Computed values

According to PET-MAD-S 1.6 (machine-learned potential), BaW6O18 (P6mm) (+1.5% biaxial strain in the (0001) plane) has a ΔE vs. the undeformed cell of 8.229 meV per atom and an average in-plane stress (tensile positive) of 5.922 GPa.

According to SevenNet-l3i5 (machine-learned potential), GaAlNP (Pmc2$_{1}$) (under biaxial strain of -1.5% in the (001) plane) has a ΔE vs. the undeformed cell of 3.253 meV per atom and an average in-plane stress (tensile positive) of -2.369 GPa.

According to PET-OMAD-S (machine-learned potential), Ga$_{3}$V$_{3}$N$_{8}$ (P$\bar{6}$) (biaxially strained by +2% in the (0001) plane, cell otherwise fixed) has a ΔE vs. the undeformed cell of 10.60 meV per atom and an average in-plane stress (tensile positive) of 6.400 GPa.

According to GGA-PBEsol, ordered SnS$_{0.5}$Se$_{0.5}$ (Pmm2) (uniaxial [010] strain of -1%) has a ΔE vs. the undeformed cell of 1.189 meV per atom and a uniaxial stress σ (positive in tension) of -1.496 GPa.